Calculated properties

## Fe1 Si2 Zr6 (P31m, No. 157), neutral iron-on-silicon antisite defect, 27-atom cell
r2SCAN results
mean outward relaxation of the nearest neighbours around the defect: 0.018 Å
maximum atomic displacement in the host lattice: 0.216 Å

## C6 Nb2 Sc3 Ta1 (C2/m, No. 12), neutral carbon vacancy (site 2 of 2), 36-atom cell
r2SCAN results
mean outward relaxation of the nearest neighbours around the defect: 0.091 Å
maximum atomic displacement in the host lattice: 0.128 Å